crystal	space group	theory	remark	result
NaAgNi₃O₈	R3̄m, #166	r2SCAN+U	-	mean atomic volume 12.8 Å^3/atom
ZnW₂O₆	Pmn2₁, #31	r2SCAN+U	-	calculated bandgap 0.56 eV
Cu₂MoO₅	C2/m, #12	r2SCAN+U	the magnetic order is undecided	magnetic moment 0.12 μ_B/atom
Ti₂ON₂	C2/m, #12	r2SCANh	-	calculated bandgap 1.45 eV